DFT results

Task: estimate the PBEsol result for tetragonal Zr-Mo-Rh compound Zr₂MoRh [P4/mmm, No. 123] (on the lattice of Zr2MoAg).
Answer: in-plane ρ_0 × λ (⊥ c) 10.84 10⁻¹⁶ Ω m² and ρ × λ parallel to the c axis 12.24 10⁻¹⁶ Ω m²

Task: estimate the r2SCAN result for tetragonal titanium silicide (Ti₃Si) [I4/mmm, No. 139] (on the lattice of Ti3Ge).
Answer: in-plane ρ_0 × λ (⊥ c) 12.31 10⁻¹⁶ Ω m² and ρ × λ parallel to the c axis 14.84 10⁻¹⁶ Ω m²

Q: What does r2SCAN give for tetragonal Pt-Cd-Cu compound Pt₂CdCu [P4/mmm, No. 123]?
A: The in-plane ρ_0 × λ (⊥ c) is 8.694 10⁻¹⁶ Ω m² and the ρ × λ parallel to the c axis is 12.19 10⁻¹⁶ Ω m².

Task: estimate the PBEsol result for hexagonal BaGeP [P6̄m2, No. 187].
Answer: in-plane ρ_0 × λ (⊥ c) 13.65 10⁻¹⁶ Ω m² and ρ × λ parallel to the c axis 25.32 10⁻¹⁶ Ω m²